compound, system, functional, remark, r(Si-O) [Å], smallest bond length d(Si–C) [Å], Si-C bond length (max) [Å], height relative to the topmost heavy atom of the surface before adsorption [Å]
"ZrO2(-111) (monoclinic, hydroxylated, bridging OH at 4.5 nm⁻²)", "Si atom (bonded to O and 3 C) of intact adsorbed SiMe3(OEt), adsorbed at an areal density of 0.75/nm²", r2SCAN+rVV10, a bond of the surface opens, 1.71, 1.86, 1.87, 2.1